First-principles data

r2SCAN meta-GGA run on VFePtPd in I-4m2, (100) surface, 3.8 Å film finished: average nearest-neighbor distance = 2.538 angstrom, vertical distance between the film's topmost and bottommost nuclei = 2.242 angstrom, shortest interatomic distance d_min = 2.470 angstrom
DFT (PBEsol) run on FeMnNi₂(11-20) slab in No. 160, 4.9 Å thick layer (remark: doubtful) finished: average nearest-neighbor distance = 2.364 angstrom, vertical distance between the film's topmost and bottommost nuclei = 3.727 angstrom, shortest interatomic distance d_min = 2.350 angstrom
r²SCAN+rVV10 run on Pb2CdO2I2 in C2/m, sheet, 2 layers finished: average nearest-neighbor distance = 2.460 angstrom, distance between the outermost atomic planes = 11.60 angstrom, average spacing between adjacent layers = 7.077 angstrom
HSE06 hybrid DFT run on Al₂As₄In₃P(100) slab in No. 44, 4.1 Å thick layer finished: average nearest-neighbor distance = 2.454 angstrom, vertical distance between the film's topmost and bottommost nuclei = 2.921 angstrom, shortest interatomic distance d_min = 2.284 angstrom